* CdPb5S5Se (P3m1, no. 156), +1% [0001] uniaxial strain: HSE06 hybrid DFT lattice constant a 4.172 Å, cell length c 20.70 Å, volumetric mass density 7.387 g/cc, nearest-neighbor distance averaged over all atoms 2.926 Å, shortest S–X distance (X in the first shell) 2.786 Å, maximum first-shell bond length around sulfur 3.015 Å
* CsNbO3 (R3m): r2SCAN meta-GGA lattice constant a 5.997 Å, cell length c 7.404 Å, volumetric mass density 5.914 g/cc, nearest-neighbor distance averaged over all atoms 2.069 Å, average bond length from Cs to its 12 closest atoms 3.013 Å